{"formula": "NiV", "sg": "P21/m, monoclinic", "case": "-1.6% uniaxial strain along [010]", "xc": "r2SCAN", "remark": "without LO-TO splitting", "highest-frequency Γ mode without LO–TO splitting [cm^-1]": 318}
{"formula": "Sn3Bi2Se6", "sg": "P-31m", "xc": "HSE06", "volume [Å³ per atom]": 29.7}
{"formula": "ordered Ba2Mg0.5Zn1.5Al", "sg": "Cm, monoclinic", "xc": "r2SCAN", "volume [Å³ per atom]": 31.3}
{"formula": "TlAlK2Te4", "sg": "I-42m, tetragonal", "xc": "WC", "volume [Å³ per atom]": 32.5}
{"formula": "Al3Ga4Sb7", "sg": "R3m, rhombohedral", "xc": "PBEsol", "single-crystal elastic constant C13 [GPa]": 26.93, "single-crystal elastic constant C33 [GPa]": 104.3, "single-crystal elastic constant C44 [GPa]": 26.88, "VRH Poisson's ratio": 0.258, "empirical Vickers hardness estimate [GPa]": 4.583, "polycrystalline P-wave velocity [km s⁻¹]": 4.318}
{"formula": "MoTa5", "sg": "C2/m, monoclinic", "xc": "HISS", "volume [Å³ per atom]": 17.6}
{"formula": "MnNbTa", "sg": "Imma, orthorhombic", "xc": "r2SCAN+rVV10", "net spin moment [μ_B/atom]": 0.46}
{"formula": "ordered In0.25Ga0.25Al0.5Sb0.5As0.5", "sg": "Cm, monoclinic", "xc": "HSE06", "volume [Å³ per atom]": 27.2}
{"formula": "TiHf3CN3", "sg": "P4mm, tetragonal", "xc": "PET-OMAD-S (machine-learned potential)", "bulk modulus [GPa]": 248}
{"formula": "ordered Mg0.25Cd0.75Se0.5Te0.5", "sg": "Amm2, orthorhombic", "xc": "PBEsol", "volume [Å³ per atom]": 30.7}
{"formula": "MnCs2F2Cl4", "sg": "I4/mmm, tetragonal", "xc": "DD-r2SCANH", "net spin moment [μ_B/atom]": 0.33}
{"formula": "Ba2InTaO6", "sg": "Fm-3m", "xc": "HSE06+BSE", "exciton binding energy (lowest direct state) [eV]": 0.976, "first bright exciton energy EX [eV]": 5.419, "refractive index at 589 nm including excitonic effects": 2.200}